PET-MAD-S 1.6 (machine-learned potential) run on FrCdICl₂ (P4/mmm) (remark: doubtful: the cell and its end members may not have kept one structure) finished: FrCdCl₃–FrCdI₃ mixing energy (Pm-3m endmembers as reference) = 38.83 meV per atom